Simulation summary

| crystal | space group | theory | bulk modulus B0 [GPa] |
|---|---|---|---|
| Hf4InGaN2 | Pmmn, #59 | r²SCAN | 163 |
| lithium borocarbide | P63/mmc, #194 | r²SCAN | 159 |